With TM, we obtain for Si<sub>2</sub>C<sub>3</sub> [I-4m2, no. 119] a calculated minimum vertical band gap of 1.506 eV. Calculations on TaRh<sub>2</sub>Al [I4/mmm, no. 139] with HISS yield a calculated energy band gap of 0.00 eV. With r2SCAN, we obtain for Ba<sub>2</sub>Cd<sub>4</sub>P<sub>2</sub>SbAs [I4mm, no. 107] a density of 5.212 g cm⁻³, a mean distance to the closest neighbouring atom of 2.790 Å, a lattice constant a of 6.489 Å, a lattice parameter c of 14.88 Å and a mean Cd-site bond distance (CN = 2) of 2.616 Å. With PBEsol, we obtain for Ta<sub>3</sub>In [P4/mmm, no. 123] a cell volume per atom of 18.4 Å3/atom. Calculations on Ag<sub>2</sub>CdZn<sub>3</sub>AlGaS<sub>8</sub> [P1, no. 1] with PBEsol yield an average ε<sub>∞</sub> of 6.371 and a long-wavelength refractive index n<sub>∞</sub> averaged over polarisation directions of 2.524. Calculations on BaPdH2 [R-3m] with PBEsol yield a conduction-band effective mass of 0.30 mₑ. With r2SCAN, we obtain for MgAgPdZn [F-43m] (on the lattice of MgRhPdZn) an intrinsic resistivity at 300 K of 4.0 uOhm cm. With B3PW91, we obtain for barium hexafluorotitanate [R-3m, no. 166] (+2.4% uniaxial deformation along [11-20], cell otherwise fixed) a calculated minimum vertical band gap of 6.973 eV.